At the HISS level, a sheet of W2Mo3S2Se8 shows an electron affinity χ of 3.8 eV.

According to HSEsol, the RhAsTe(001) surface in P2_13, #198 (15.4 Å thick layer) has an electron affinity χ of 4.7 eV.

According to TM, the (11-20) surface of CdInSbS in R3m (11.0 Å film) has an electron affinity χ of 4.0 eV.

At the DFT-PBEsol level, a (100) film of SrZn2As2 (about 8 Å thick (on the ordered crystal's own axes)) shows an electron affinity χ of 3.7 eV.

According to DFT (LDA), the pyrite-type SiN2(110) surface (7.9 Å thick layer) has an electron affinity χ of 5.2 eV.

At the r2SCAN+D4+SOC level, the InGa2P2Sb(010) surface in Cm, #8 (8.2 Å thick layer) shows an electron affinity χ of 3.9 eV.

At the SCAN level, the ScAlN2(11-20) surface in P3m1, #156 (8.3 Å thick layer) shows an electron affinity χ of 1.9 eV.

At the DFT (r2SCAN) level, the Mg2CdS3(010) surface in Fdd2, #43 (12.1 Å thick layer) shows an electron affinity χ of 3.5 eV.